{"compound": "Sn2Pt2Se7S", "system": "sheet", "method": "DFT-LDA", "theoretical band-gap energy [eV]": 0.7}
{"compound": "(010)-oriented HfTiN surface", "space_group": "Cmmm, no. 65", "system": "film thickness 7.5 Å", "method": "AM05", "theoretical band-gap energy [eV]": 0.0}
{"compound": "BN", "system": "(110) film, ca. 9 Å thick, outermost boron exchanged for aluminum", "method": "HSE06@PBE", "theoretical band-gap energy [eV]": 1.4}
{"compound": "Na4SeO5", "space_group": "P-1, no. 2", "method": "DFT (PBE)", "theoretical band-gap energy [eV]": 1.2}
{"compound": "Li2PdH4", "space_group": "I4/mmm", "system": "(101) surface, 14.7 Å film", "method": "HSE06 hybrid DFT", "theoretical band-gap energy [eV]": 2.7}
{"compound": "(001)-oriented HfSnSe4 surface", "space_group": "I41/a, no. 88", "system": "film thickness 3.4 Å", "method": "DFT (PBE)", "theoretical band-gap energy [eV]": 0.0}
{"compound": "SrSO3", "space_group": "P21/m", "system": "(010) surface, 10.5 Å film", "method": "vdW-DF2", "theoretical band-gap energy [eV]": 3.8}
{"compound": "vacancy-ordered double perovskite Rb2SnBr6", "method": "GW (G0W0@PBE)", "theoretical band-gap energy [eV]": 3.1}
{"compound": "ordered Ge0.5Sn0.5Si2N4", "space_group": "Pm, no. 6", "method": "DFT (PBEsol)", "theoretical band-gap energy [eV]": 2.7}
{"compound": "(10-11)-oriented AuAg2 surface", "space_group": "P-3m1, no. 164", "system": "film thickness 12.0 Å", "method": "DFT (PBEsol)", "theoretical band-gap energy [eV]": 0.0}
{"compound": "(010)-oriented FeTeS surface", "space_group": "Pmn21, no. 31", "system": "film thickness 19.4 Å", "method": "DFT (PBEsol)", "remark": "doubtful", "theoretical band-gap energy [eV]": 0.0}
{"compound": "ordered GaSb0.4P0.4As0.2", "space_group": "Pm, no. 6", "method": "HSE06 hybrid DFT", "theoretical band-gap energy [eV]": 1.0}